Simulation summary

DFT-LDA gives ordered Mg0.5Zn1.5OS (Pmm2) (remark: doubtful: the cell and its end members may not have kept one structure) an energy of mixing from Mg2OS and Zn2OS in the Pmmn structure of -45.49 meV/atom.